Computed values

## Mn₆Ga₅Al [#65]
PBEsol results
longitudinal wave speed cL in a polycrystal: 5.793 km/s
polycrystalline transverse sound velocity: 3.215 km/s
Debye temperature from elastic constants: 456.3 K

## TiIrSi [Pnma], neutral Si vacancy, 24-atom cell, from the pure elements
mBEEF results
remark: doubtful: it includes the strain energy of another functional's geometry
defect formation enthalpy ΔHf: 3.34 eV